gaseous HfCl3(OEt), name: trichloro(ethoxo)hafnium by ωB97M-V//ωB97X-D3(BJ) (remark: not checked against measurements) -> vertical ionisation energy (VIE) 11.13 eV, IE_ad 10.33 eV, EA (adiabatic) 0.62 eV, vertical photodetachment energy of the anion 2.01 eV
gaseous CaO, name: calcium monoxide by r2SCAN-D4//ωB97X-D3(BJ) (remark: not checked against measurements) -> vertical ionisation energy (VIE) 6.91 eV, IE_ad 6.73 eV, vertical first electron affinity 0.78 eV, EA (adiabatic) 0.85 eV, vertical photodetachment energy of the anion 0.88 eV
gaseous MoOF2, name: difluorooxomolybdenum by CCSD(T)//ωB97X-D3(BJ) (remark: not checked against measurements) -> vertical ionisation energy (VIE) 9.96 eV, IE_ad 9.54 eV, vertical first electron affinity 1.61 eV, EA (adiabatic) 1.73 eV, vertical photodetachment energy of the anion 1.78 eV
gaseous ScBr, name: scandium monobromide by PBE0-D3(BJ)//ωB97X-D3(BJ) (remark: not checked against measurements; a ground state's spin is unsure) -> vertical ionisation energy (VIE) 6.55 eV, IE_ad 6.48 eV, vertical first electron affinity 1.06 eV, EA (adiabatic) 1.11 eV
gaseous BMe2(PH3), name: dimethyl(phosphine)boron by r2SCAN-D4//ωB97X-D3(BJ) (remark: not checked against measurements) -> vertical ionisation energy (VIE) 6.17 eV, IE_ad 5.71 eV, EA (adiabatic) 0.32 eV, vertical photodetachment energy of the anion 2.07 eV
gaseous CHFClBr, name: bromochlorofluoromethane by ωB97M-V//ωB97X-D3(BJ) -> vertical ionisation energy (VIE) 11.03 eV, IE_ad 10.68 eV
gaseous SnCl2(NH2), name: amidodichlorotin by PBE0-D3(BJ)//ωB97X-D3(BJ) (remark: not checked against measurements) -> vertical ionisation energy (VIE) 8.84 eV, IE_ad 8.04 eV, vertical first electron affinity 2.48 eV, EA (adiabatic) 3.28 eV, vertical photodetachment energy of the anion 3.95 eV
gaseous LuBr2, name: lutetium dibromide by CCSD(T)//ωB97X-D3(BJ) (remark: not checked against measurements) -> vertical ionisation energy (VIE) 6.96 eV, IE_ad 6.91 eV, vertical first electron affinity 1.74 eV, EA (adiabatic) 1.92 eV, vertical photodetachment energy of the anion 1.94 eV
gaseous Mo(iPr)Cl5, name: pentachloro(isopropyl)molybdenum by PBE0-D3(BJ)//ωB97X-D3(BJ) (remark: not checked against measurements) -> vertical ionisation energy (VIE) 9.24 eV, adiabatic IE with rearrangement upon ionization 6.58 eV, vertical first electron affinity 3.69 eV, EA (adiabatic) 3.96 eV, vertical photodetachment energy of the anion 4.19 eV
gaseous AlH2(AsH3), name: (arsine)dihydridoaluminium by ωB97M-V//ωB97X-D3(BJ) (remark: not checked against measurements) -> vertical ionisation energy (VIE) 6.58 eV, IE_ad 5.81 eV, vertical first electron affinity 0.53 eV, EA (adiabatic) 1.01 eV, vertical photodetachment energy of the anion 1.29 eV
gaseous AlMe2(PH3), name: dimethyl(phosphine)aluminium by B2GP-PLYP-D3(BJ)//ωB97X-D3(BJ) (remark: not checked against measurements) -> vertical ionisation energy (VIE) 5.95 eV, IE_ad 5.16 eV, vertical first electron affinity 0.18 eV, EA (adiabatic) 0.53 eV, vertical photodetachment energy of the anion 0.81 eV
gaseous HOBr, name: hypobromous acid by B2GP-PLYP-D3(BJ)//ωB97X-D3(BJ) (remark: not checked against measurements) -> vertical ionisation energy (VIE) 10.56 eV, IE_ad 10.45 eV, vertical first electron affinity 0.20 eV, adiabatic electron affinity EA_ad (anion fragments into a weakly bound complex) 1.91 eV, vertical detachment energy of the anion (weakly bound fragments) 3.94 eV
gaseous Y(iPr-fmd), name: (N,N'-diisopropylformamidinato)yttrium by r2SCAN-D4//ωB97X-D3(BJ) (remark: not checked against measurements) -> vertical ionisation energy (VIE) 4.70 eV, IE_ad 4.58 eV
gaseous TaCl5(C2H4), name: pentachloro(ethylene)tantalum by r2SCAN-D4//ωB97X-D3(BJ) (remark: not checked against measurements) -> vertical ionisation energy (VIE) 9.99 eV, adiabatic IE with rearrangement upon ionization 9.03 eV, vertical first electron affinity 2.09 eV, EA (adiabatic) 2.67 eV, vertical photodetachment energy of the anion 3.22 eV
gaseous NbOF, name: fluorooxoniobium by r2SCAN-D4//ωB97X-D3(BJ) (remark: not checked against measurements) -> vertical ionisation energy (VIE) 8.14 eV, IE_ad 8.08 eV, vertical first electron affinity 1.10 eV
gaseous Sb(vinyl)Cl2, name: dichloro(vinyl)antimony by PBE0-D3(BJ)//ωB97X-D3(BJ) (remark: not checked against measurements) -> vertical ionisation energy (VIE) 9.55 eV, IE_ad 9.15 eV, vertical first electron affinity 0.28 eV, EA (adiabatic) 1.77 eV, vertical photodetachment energy of the anion 3.24 eV